DFT results

When ZnAl2ZrN4 (Pm) is calculated with GLLB-SC, the electron effective mass m* is 0.36 mₑ.